DFT results

crystal & space group & theory & result & expt. \\
\hline
KClO₄ & P4₁2₁2 & evGW0 & calculated band gap 10.42 eV & KClO4 (Pnma): band gap = 6.0 eV (approximate value) \\
TiVSb & I4/mmm & PBE & formation energy per atom -0.34 eV per atom & - \\